crystal; space group; method; result
scandium orthoaluminate; R3c, rhombohedral; PET-OMat-S (machine-learned potential); "lowest optical phonon at the zone centre (negative if imaginary) 228.8 cm⁻¹; mean lattice thermal conductivity at 300 K 11.54 W/(m K); lattice thermal conductivity across the c axis at 300 K 11.62 W/(m K); lattice thermal conductivity along the c axis at 300 K 11.37 W/(m K); mean lattice thermal conductivity at 300 K with a single isotope of each element 11.54 W/(m K)"
Rb₂AcLaSe₄; P2/m, monoclinic; HSE06 hybrid DFT; lowest optical phonon at the zone centre (negative if imaginary) 50.71 cm⁻¹